Calculated properties

Task: estimate the HSE06 ΔSCF on r²SCAN+rVV10 geometries result for an F atom (bonded to Si, and to Hf of the surface; one of 3 alike) of intact adsorbed SiF4 on F/a-HfO2 at 6.7 F atoms nm⁻² (coverage 0.84 × 10¹⁴ cm⁻²) (remark: not checked against measurements; one small patch, and a learned potential made the glass; the surface is metastable, as it has a lower form; a bond of the surface opens).
Answer: F 1s BE shift (reference: F attached to Si in SiF4 vapor) -2.75 eV